{"formula": "eight-atom substitutional C defect in hexagonal BN occupying (0,0), (0,1), (0,2), (1,2) on the B sublattice and (-1,-1), (0,-1), (0,0), (0,1) on the N sublattice", "xc": "r²SCAN Berry phase and orbital centroids", "change in permanent dipole moment Δμ [D]": 24.5}